In-Ga-Zn oxide (amorphous, 2:3:1 metal atomic ratio), O atom (of a hydroxyl; neighbours Ga at 1.90 Å (which has 5 O), In at 2.09 Å (6 O); H at 0.983 Å; 0.98 Å from the defect) at interstitial H (charge +1; as a hydroxyl; nearest metals Ga at 2.5 Å, Ga at 2.6 Å, Ga at 2.6 Å, Zn at 2.7 Å and In at 2.8 Å) by r2SCAN ΔSCF (remark: a learned potential made the glass; without the cell's charged background, about 0.2 eV higher per unit of positive charge) -> O 1s chemical shift in binding energy, referenced to the average of all O sites in the defect-free film 0.88 eV
α-cristobalite SiO$_2$ (101) with silanol number α$_{OH}$ = 4.9 nm⁻² (single silanols), O atom (in C12H29O4Zr; bonded to C and Zr; one of 3 alike) of reacted Zr(OiPr)4 (turned into C12H29O4Zr (with H from the slab, on O)), θ = 0.61 nm⁻² by r2SCAN ΔSCF on r2SCAN+rVV10 geometries (remark: not checked against measurements; other products may be lower) -> core-level O 1s binding-energy shift (relative to O bonded to C and Zr in gaseous Zr(OiPr)4) -0.49 eV, initial-state part of the O 1s shift (relative to O bonded to C and Zr in gaseous Zr(OiPr)4) 0.14 eV, final-state (screening) part of the O 1s shift (relative to O bonded to C and Zr in gaseous Zr(OiPr)4) -0.63 eV